Calculated properties

| Crystal | Space group | Case | Functional | Mean binding energy of the H that fills it [eV] |
|---|---|---|---|---|
| tetragonal Li₂Cu₃Al | P4/mmm, tetragonal | element: H | r2SCAN meta-GGA | 0.53 |
| tetragonal LiMgCu | I4mm, tetragonal | element: H | r2SCAN meta-GGA | 0.45 |